Calculated properties

compound; symmetry; functional; result
Ti3Co2Pt; P4/mmm; r²SCAN; "cobalt electric field gradient (V_zz) 0.57 ×10²¹ V/m²; quadrupole asymmetry parameter for cobalt 0.00; absolute value of the nuclear quadrupole coupling constant of cobalt 5.76 MHz; highest NQR transition frequency for Co 1.23 MHz"
La8P3Se4S; R-3m; r2SCAN+rVV10; "phosphorus electric field gradient (V_zz) -0.38 ×10²¹ V/m²; quadrupole asymmetry parameter for phosphorus 0.83; sulfur electric field gradient (V_zz) 0.50 ×10²¹ V/m²; quadrupole asymmetry parameter for sulfur 0.00; absolute value of the nuclear quadrupole coupling constant of sulfur 0.834 MHz; highest NQR transition frequency for S 0.417 MHz"